HfO2 (space group Pca21), polar orthorhombic structure, axes b < c < a, in tension along [001], other stresses relaxed by r2SCAN meta-GGA => d_min(Hf–O) at peak stress (neighbor pairs of the unstrained lattice) 2.01 Å, largest separation of initially neighbouring hafnium and oxygen atoms at the highest stress reached 2.37 Å, minimum O–O distance at maximum stress among atoms that are neighbors in the unstrained crystal 2.5 Å, longest O–O bond length at peak stress (bonds as defined in the unstrained crystal) 2.76 Å